| compound | space group | method | shortest distance from Al to its first shell of neighbours [Å] | longest distance from Al to its first shell of neighbours [Å] |
|---|---|---|---|---|
| monoclinic Ag$_{2}$Al$_{2}$Se$_{3}$Te | C2, no. 5 | r²SCAN | 2.404 | 2.608 |
| monoclinic NaAlSe$_{2}$ | C2/c, no. 15 | HSE | 2.398 | 2.402 |